When RbK5P2 [P3m1] (-1.5% biaxial strain in the (0001) plane) is calculated with AK13, the calculated energy band gap is 3.72 eV.